{"formula": "baddeleyite (zirconium(IV) oxide)", "case": "substitutional Co on the Zr site, charge -2, spin 3/2, about C1 symmetry, nucleus: O with 3 Zr at 2.10 to 2.22 Å and 1 Co at 2.25 Å, 2.25 Å from the atom with the most spin", "xc": "HSE06 hybrid DFT", "net p-electron spin within the atom's projector augmented-wave sphere [electrons]": 0.023}
{"formula": "beta-gallium sesquioxide", "sg": "C2/m, no. 12", "case": "pair made of substitutional Li on the Ga site and substitutional Si on the Ga site, charge +1, spin 1, on the Ga site with 4 O at a mean 1.84 Å and the Ga site with 4 O at a mean 1.84 Å, about C1 symmetry, nucleus: O with 3 Ga at 1.85 to 2.00 Å, 4.93 Å from the atom with the most spin", "xc": "HSE06 hybrid DFT", "net p-electron spin within the atom's projector augmented-wave sphere [electrons]": 0.113}